r²SCAN run on initially adsorbate-free TiN(100) slab with F added at an areal density of 1.4 nm⁻², recoil ejection of F from the surface, T = 0 K, cell area A = 0.71 nm², outward recoil ⊥ surface, outermost F bound to 1 surface Ti finished: length of its F-Ti bond to the surface (before the kick) = 1.83 Å, Bader charge of the kicked F (before the kick) = -0.69 e, mean Bader charge of the Ti bonded to it (before the kick) = 1.99 e